{"compound": "Na2NbSbO6", "space_group": "R3", "method": "PBE", "K0 [GPa]": 74}
{"compound": "ReSTe", "space_group": "F-43m", "system": "(001)-oriented surface, t_film = 10.2 Å", "method": "PET-OMAD-S (machine-learned potential)", "surface energy per unit area [J m-2]": 0.6}
{"compound": "ordered LiTa0.5Nb0.5O3", "space_group": "R3", "method": "SevenNet-0 (machine-learned potential)", "volume per atom [Å^3/atom]": 11}
{"compound": "BN", "space_group": "P-6m2", "system": "nanosheet, number of layers: 2", "method": "rVV10", "cleaving energy [J m-2]": 0.5}
{"compound": "CaGe", "system": "(001) thin film, approximately 8 Å thick, with Gd on the outermost Ca sites", "method": "PBE", "net magnetic moment μ [Bohr magnetons per atom]": 1.8}
{"compound": "MgSiO3", "space_group": "C2/m", "system": "(100) surface, 10.3 Å film", "method": "MACE-MPA-0 (machine-learned potential)", "surface energy per unit area [J m-2]": 0.9}
{"compound": "Mo3S4Se2", "system": "Cl substituting for S (site 3 of 4) in a sheet, 1 in 12", "method": "r2SCAN+D3(BJ)", "total spin magnetic moment of the cell [μB]": 1, "largest local spin magnetic moment μ_spin [μB]": 0.566}
{"compound": "CrB", "space_group": "Cmcm", "system": "Cu substituting for Cr, 1 in 12", "method": "r2SCAN", "energy of substitution [eV]": 1.8}